Simulation summary

a-HfO₂ with a surface OH coverage of 6.7 per nm², reaction HfCl4 → HfCl3* + Cl* at a full inhibitor layer of methanethiol (bound by MeSH + OH* → CH3S* + H2O; 3.3 per nm²), less one molecule per cell,, 1.19 nm² slab cell, gas phase at 10 Pa by transition-state theory on ωB97M-V//r2SCAN+rVV10 (remark: not checked against measurements; one patch of a glass that a learned potential made; with estimated vibrations) => base-10 logarithm of the unimolecular rate constant from the adsorbed state in s⁻¹ at 250 °C 5.0